Calculated properties

crystal & space group & method & remark & min. phonon freq. (imag. as negative) [cm-1] & maximum phonon frequency [cm-1] \\
\hline
InCo₂Y & Pmma & DFT-r2SCAN & has imaginary modes & -78 & 273 \\